DFT results

Formula; Space group; Case; Theory; Result
Ba2YGaO5; P2_1/c; -; r²SCAN; "calculated density 5.73 g/cm3; decomposition energy ΔEd (compound minus competing phases) -11 meV atom⁻¹; cohesive energy 5.83 eV/atom"
BaHfTe3; Pnma; -; r²SCAN+rVV10; average volume per atom 34.0 Å³ per atom
Zr2TiS3Cl3; Pmmn; -; r²SCAN+rVV10; average volume per atom 21.8 Å³ per atom
TbTeF; P213; (201) surface; r²SCAN; γ_surf 0.59 J m⁻²
MgAlAsSe; R3m; -; r²SCAN+rVV10; average volume per atom 24.3 Å³ per atom
ScTa3O6; P6_322; -; HSE06; computed Eg (direct) 2.05 eV
Pb15Ti16SnO48; P4mm; -; r²SCAN; enthalpy of formation -2.54 eV/atom
KIn2Sb2; R-3m; (10-11) surface; r²SCAN+rVV10; γ_surf 0.21 J m⁻²